| compound | system | functional | remark | result |
|---|---|---|---|---|
| single-silanol-terminated (101) surface of α-cristobalite SiO<sub>2</sub> with a hydroxyl density of 4.9 nm⁻² | etch step (*NH)SiF2(CH3) + HF(g) + NH3(g) → *NH2 + NH3(g) + SiF3(CH3)(g) (HF breaking the last Si-N back bond, with NH3 as the proton's relay), cell area 1.63 nm² | r2SCAN+rVV10 | not checked against measurements; a proton is already shared or passed in the adsorbed state | co-adsorption energy of the two reactant molecules (negative if bound) -1.75 eV |
| amorphous Si<sub>2</sub>N<sub>2</sub>O surface bearing 1.7 NH<sub>2</sub> groups, 3.4 OH groups and 3.4 NH groups per square nanometer | etch step (*NH)2(*O)Si(OH) + HF(g) + HF(g) → (*NH)2SiF(OH) + *OH + HF(g) (HF breaking the Si-O back bond, with a second HF as the proton's relay), fourfold-coordinated Si, initially 1.62/1.66 Å from its O neighbors and 1.70/1.73 Å from its N neighbors, 1.66 Å bond dissociates, 1.18 nm² simulation cell | RPBE//r2SCAN+rVV10 | not checked against measurements; one patch of a glass that a learned potential made; one site of one small amorphous model; the surface is metastable, as it has a lower form | co-adsorption energy of the two reactant molecules (negative if bound) -1.13 eV; ΔE<sub>rxn</sub> (separated reactants → separated products, best site found) -0.58 eV |
| amorphous Si<sub>3</sub>N<sub>4</sub> surface terminated with 4.3 NH<sub>2</sub> and 4.3 NH per nm² | etch step (*N)SiF3 + HF(g) + H2O(g) → *NH + H2O(g) + SiF4(g) (HF breaking the last Si-N back bond, with H2O as the proton's relay; once the site has reacted with 2 HF; the site also has a dative bond to *NH2), pentacoordinate Si, starting bonds 1.61/1.61/1.63 Å to F and 1.72/2.15 Å to N, dissociation of the 1.72 Å bond, 1.16 nm² per cell | RPBE//r2SCAN+rVV10 | not checked against measurements; one patch of a glass that a learned potential made; one site of one small amorphous model; the surface is metastable, as it has a lower form | co-adsorption energy of the two reactant molecules (negative if bound) -0.77 eV |
| Ge(100)-(2×1), with one SH and one H on each dimer, and every SH on the same side of the row | etch step (*Ge)2(*GeH)Ge(SH) + HF(g) + HF(g) → (*Ge)2(*GeH)GeF + HF(g) + H2S(g) (HF replacing SH, with a second HF as the proton's relay), at a site where one Ge atom starts bonded to S at 2.26, Ge at 2.45, Ge at 2.46, Ge at 2.50 Å, 1.28 nm² cell | HSE06-D3(BJ)//r2SCAN+rVV10 | not checked against measurements | co-adsorption energy of both molecules before reaction (negative if bound) -0.86 eV |